Computed values

orthorhombic Ti3Mn (Immm) was studied in r2SCAN, where its density equals 5.44 g/cm³, its energy above competing phases equals 2 meV/atom, its cohesive energy equals 4.38 eV/atom and its states at Fermi level equals 0.66 per eV per atom.
Sc36GaGe18N18 (P-6m2) (no spin) was studied in r2SCAN, where its density equals 4.81 g/cm³, its cohesive energy equals 5.56 eV/atom and its states at Fermi level equals 0.264 per eV per atom.
Within r2SCAN+rVV10, orthorhombic Cd2SeS (Pna2_1) is found to have a density of 5.23 g/cm³, an energy above competing phases of 2 meV/atom and a cohesive energy of 2.85 eV/atom.
Within r2SCAN, Zr3TaC4 (Pm-3m) is found to have a density of 8.35 g/cm³, an energy above competing phases of 26 meV/atom, a cohesive energy of 7.87 eV/atom and a states at Fermi level of 0.20 per eV per atom.
hexagonal ThRhAl (P-62m) was studied in r2SCAN, where its density equals 9.76 g/cm³, its energy above competing phases equals -63 meV/atom, its cohesive energy equals 5.94 eV/atom and its states at Fermi level equals 0.55 per eV per atom.
Within r2SCAN, hexagonal K2PbO3 (potassium plumbate) (P6_3/mcm) is found to have a density of 5.70 g/cm³, an energy above competing phases of -60 meV/atom and a cohesive energy of 3.58 eV/atom.
trigonal Tl4P2O7 (thallium pyrophosphate) (P-3m1) was studied in r2SCAN+rVV10, where its density equals 7.80 g/cm³, its energy above competing phases equals 1 meV/atom and its cohesive energy equals 4.62 eV/atom. Experimentally, Tl4P2O7 (monoclinic) has a density of 6.786 g/cm³ (293 K).
hexagonal Cs3K (P6_3/mmc) was studied in r2SCAN+rVV10, where its density equals 1.74 g/cm³, its energy above competing phases equals 12 meV/atom, its cohesive energy equals 0.81 eV/atom and its states at Fermi level equals 1.02 per eV per atom.
trigonal CsTmW2O8 (P-3m1) was studied in HSE06, where its density equals 5.07 g/cm³ and its energy above competing phases equals -26 meV/atom.
Within r2SCAN+rVV10, SrLa2Se4 (I-42d) is found to have a density of 5.97 g/cm³, an energy above competing phases of -17 meV/atom and a cohesive energy of 5.41 eV/atom.
Within r2SCAN, ScZr2N (P63/mmc) is found to have a density of 5.43 g/cm³, an energy above competing phases of 130 meV/atom and a states at Fermi level of 0.96 per eV per atom.
1T-HfSe2 (P-3m1) was studied in vdW-DF-cx, where its density equals 7.64 g/cm³ and its energy above competing phases equals -147 meV/atom. Measurements on it find a density of 7.46 g/cm³.
Within r2SCAN, cubic Y4Rh7As6 (Im-3m) is found to have a density of 8.67 g/cm³, an energy above competing phases of 8 meV/atom, a cohesive energy of 5.32 eV/atom and a states at Fermi level of 0.40 per eV per atom.
Within r2SCAN+rVV10, CoIrSb4C6O6F26 (P1) is found to have a density of 3.57 g/cm³, an energy above competing phases of 151 meV/atom and a cohesive energy of 4.40 eV/atom.
triclinic Sr2La8GeSi5O26 (P1) was studied in r2SCAN, where its density equals 5.33 g/cm³, its energy above competing phases equals 1 meV/atom and its cohesive energy equals 6.71 eV/atom.
Within optB86b-vdW, ScAsTe (P4/nmm) is found to have a density of 6.25 g/cm³, an energy above competing phases of 11 meV/atom and a states at Fermi level of 0.33 per eV per atom.
Within r2SCAN, tetragonal La2Rh4SnSb3 (P-4m2) is found to have a density of 8.97 g/cm³, an energy above competing phases of -4 meV/atom, a cohesive energy of 4.98 eV/atom and a states at Fermi level of 0.52 per eV per atom.
Ir16Si15P (Cm) was studied in r2SCAN, where its density equals 12.90 g/cm³, its energy above competing phases equals 7 meV/atom, its cohesive energy equals 6.58 eV/atom and its states at Fermi level equals 0.36 per eV per atom.
Within r2SCAN, Li5RhZn2 (R-3m) is found to have a density of 3.68 g/cm³, an energy above competing phases of 18 meV/atom, a cohesive energy of 2.23 eV/atom and a states at Fermi level of 0.37 per eV per atom.
Within r2SCAN+rVV10, hexagonal Zn(SH)Br (P6_3mc) is found to have a density of 4.01 g/cm³, an energy above competing phases of 68 meV/atom and a cohesive energy of 2.76 eV/atom.
Within r2SCAN+rVV10, orthorhombic MgOsO4 (Cmmm) is found to have a density of 7.20 g/cm³, an energy above competing phases of -4 meV/atom and a cohesive energy of 5.37 eV/atom.
monoclinic Sc6N5 (C2/m) was studied in LDA, where its density equals 4.29 g/cm³, its energy above competing phases equals -22 meV/atom and its states at Fermi level equals 0.20 per eV per atom.
Be36(CAsN)(CN2)35 (Fmm2) was studied in r2SCAN, where its density equals 2.19 g/cm³, its energy above competing phases equals 85 meV/atom and its cohesive energy equals 5.73 eV/atom.
Within r2SCAN, orthorhombic Cu2MnTe3 (Pmmn) is found to have a density of 6.12 g/cm³, an energy above competing phases of 28 meV/atom, a cohesive energy of 3.21 eV/atom and a states at Fermi level of 0.38 per eV per atom.